DFT results

A surface Hf atom (bonded to 6 O; 0.8 Å below the adsorbate-free surface's top heavy atom) beside intact adsorbed RuCp2 on pristine (001) facet of m-HfO2 (at a coverage of 0.95/nm²) was studied in r²SCAN ΔSCF on r²SCAN+rVV10 geometries (remark: its lab check passed, but had no case like this; the surface is metastable, as it has a lower form; its calibration, in a metal, may not carry over; a bond of the surface opens; less sure for a transition metal in a compound), where its Hf 4f7/2 BE (vs. E_vac of the adsorbate-free surface, one-point calibration to experiment) equals 21.86 eV.